Calculated properties

AcPdRuO6 (space group P-31c) by DFT-r2SCAN => ΔE to next VB (same spin) 0.08 eV
Ce2OsN3 (space group Immm, orthorhombic) by DFT-r2SCAN => Ce 5d partial density of states at the Fermi level per eV per Ce atom 0.19, Ce 4f partial density of states at the Fermi level per eV per Ce atom 1.21, Os 5d partial density of states at the Fermi level per eV per Os atom 0.50, N 2p partial density of states at the Fermi level per eV per N atom 0.069
NaCl-type KI by r²SCAN+rVV10 => electron DOS effective mass 0.33 m_0, N_c at 300 K 4.8e+18 cm^-3, energy separation to the next conduction band 2.23 eV, hole eff. mass 2.3 m_0, DOS effective mass m*_DOS (holes) 4.2 m_0, effective DOS N_v (T = 300 K) 2.1e+20 cm^-3
Sr3Pd7Si2 (space group R-3m, rhombohedral) by DFT-r2SCAN => reflectance at 450 nm 46 %, reflectance at 550 nm 55 %, reflectance at 633 nm 57 %, reflectance at 650 nm 57 %
Ca2MgAg (space group Amm2, orthorhombic) by DFT-r2SCAN => Bader volume averaged over Ca sites 18.3 Å³, Bader volume averaged over Mg sites 33.1 Å³, Bader volume averaged over Ag sites 49.5 Å³
K3Tl3NiBr8 (space group R-3m, rhombohedral) by r²SCAN+U+rVV10 => V/N 36.1 Å³ per atom
Cs3NaPu2Br9 (space group P-3m1) by r²SCAN+U => magnetisation μ_0M 0.22 T, spin polarization at E_F 100 %
YNiC2 (space group Amm2) by DFT-r2SCAN => V_zz at the Y nucleus -1.91 ×10²¹ V/m², yttrium electric field gradient (EFG) asymmetry parameter 0.47, V_zz at the Ni nucleus -0.94 ×10²¹ V/m², nickel electric field gradient (EFG) asymmetry parameter 0.78, absolute value of the nuclear quadrupole coupling constant of nickel 3.69 MHz, Ni NQR frequency ν_NQR (highest line) 2.02 MHz
Hf4PtAl (space group I422, tetragonal) by DFT-r2SCAN => number of 5d electrons per hafnium atom in filled states 3.0, centre of gravity of the occupied Hf 5d states with respect to the Fermi energy -1.65 eV, number of 5d electrons per platinum atom in filled states 8.8, centre of gravity of the occupied Pt 5d states with respect to the Fermi energy -4.46 eV, number of 3p electrons per aluminum atom in filled states 2.5, centre of gravity of the occupied Al 3p states with respect to the Fermi energy -2.76 eV
Hf2B3 (space group Cmcm, orthorhombic) by DFT-r2SCAN => Bader volume averaged over Hf sites 12.7 Å³, Bader volume averaged over B sites 10.0 Å³
Rb4ClF3 (space group Cmmm, orthorhombic) by r²SCAN+rVV10 => Bader volume averaged over Rb sites 26.8 Å³, Bader volume averaged over Cl sites 34.2 Å³, Bader volume averaged over F sites 19.6 Å³
AsTe (space group P-1) by r²SCAN+rVV10 => total solar absorptance of an opaque surface 59 %, T_vis of a 10 nm film 30 %, spectral width of the hyperbolic regime 0.00 eV, average interband contribution to Im(ε) in the 800–2500 nm range 5.7